Simulation summary

PBEsol on HSE06 geometries gives the (Al_{Si}–F_{i}) defect complex in 4H-carborundum (P63mc, hexagonal) (4H polytype, charge -1, spin 1/2, on the hexagonal site of Si, about C1 symmetry, nucleus: C with 4 Si at 1.88 to 1.89 Å, 2.8 Å from the atom with the most spin) (remark: this charge is never the stable one) an A_iso(¹³C) of 16.2 MHz, an anisotropic ¹³C HFC A_aniso (A∥ = A_iso + 2A_aniso) of 6.98 MHz and a net spin within the atom's Voronoi cell of 0.066 electrons.
DD-PBE0 on HSE06 geometries predicts that Pd on C's site in C (Fd-3m) (charge 0, spin 1, about C3v symmetry, nucleus: C with 4 C at 1.48 to 1.56 Å, 2.59 Å from the atom with the most spin, mean of 6 alike) has an A_iso(¹³C) of -4.57 MHz, an anisotropic ¹³C HFC A_aniso (A∥ = A_iso + 2A_aniso) of 0.69 MHz and a net spin within the atom's Voronoi cell of 0.011 electrons.